Q: What does DD-RSH-CAM give for Ba on Mo's site in 2H-MoTe2 (space group P63/mmc) (remark: this charge state isn't settled)?
A: The nearest-neighbour Ba–Te distance, charge state -3 is 3.09 angstrom and the displacement of Ba from the lattice site in charge state -3 is 0.04 angstrom.